lead-zinc melilite (Pb₂ZnSi₂O₇) by r2SCAN → high-frequency dielectric constant ε∞ (r2SCAN) 3.74
LiZn₄AuSi₄F₃₀ [P1̄, #2] by r2SCAN → high-frequency dielectric constant ε∞ (r2SCAN) 2.54
CsNa₃Li₁₂Ge₄O₁₆ [I4/m, #87] by r2SCAN → high-frequency dielectric constant ε∞ (r2SCAN) 2.79
LaAg₂AlS₄ [I222, #23] by r2SCAN → high-frequency dielectric constant ε∞ (r2SCAN) 7.26
scheelite-type strontium molybdate(VI) by r2SCAN → high-frequency dielectric constant ε∞ (r2SCAN) 3.46
ZrOsIrAl [F4̄3m, #216] by r2SCAN → high-frequency dielectric constant ε∞ (r2SCAN) 30.59
Ca₄BiO₆ [R3, #146] by r2SCAN → high-frequency dielectric constant ε∞ (r2SCAN) 4.10
ScGeSe₃ [P3̄1m, #162] by r2SCAN → high-frequency dielectric constant ε∞ (r2SCAN) 7.85
NaTl₂Ba(BO₃)₃ [R3, #146] by r2SCAN → high-frequency dielectric constant ε∞ (r2SCAN) 3.91
Li3CdSbO5 [P-1] by r2SCAN → high-frequency dielectric constant ε∞ (r2SCAN) 3.68
27R-SiC [R3m] by r2SCAN → high-frequency dielectric constant ε∞ (r2SCAN) 6.62 [lab value: SiC (phase not stated): electronic permittivity = 6.52 (300 K)]
stillwellite-type barium borophosphate by r2SCAN → high-frequency dielectric constant ε∞ (r2SCAN) 2.76
CaHgO₂ [R3̄m, #166] by r2SCAN → high-frequency dielectric constant ε∞ (r2SCAN) 3.92
Bi₆O₈Te [R3̄, #148] by r2SCAN → high-frequency dielectric constant ε∞ (r2SCAN) 6.34
Cu₂BeSnS₄ [I4̄, #82] by r2SCAN → high-frequency dielectric constant ε∞ (r2SCAN) 8.41
Ba₂HoInTe₅ [Cmc2₁, #36] by r2SCAN → high-frequency dielectric constant ε∞ (r2SCAN) 7.56
Cd₆Te₅S [P31m, #157] by r2SCAN → high-frequency dielectric constant ε∞ (r2SCAN) 7.06
NaGaTe₂ [I4/mcm, #140] by r2SCAN → high-frequency dielectric constant ε∞ (r2SCAN) 8.35
IrSiP₃ [Pc, #7] by r2SCAN → high-frequency dielectric constant ε∞ (r2SCAN) 15.22
Be₅Al₆Ge₅As₁₆ [P4̄, #81] by r2SCAN → high-frequency dielectric constant ε∞ (r2SCAN) 10.52
GeSb₂Br₂ [P3̄m1, #164] by r2SCAN → high-frequency dielectric constant ε∞ (r2SCAN) 8.57
Mg₄ZnO₅ [I4/m, #87] by r2SCAN → high-frequency dielectric constant ε∞ (r2SCAN) 3.30
beta-anhydrous magnesium sulfate by r2SCAN → high-frequency dielectric constant ε∞ (r2SCAN) 2.47
BaPbScTaO6 [R3m] by r2SCAN → high-frequency dielectric constant ε∞ (r2SCAN) 5.08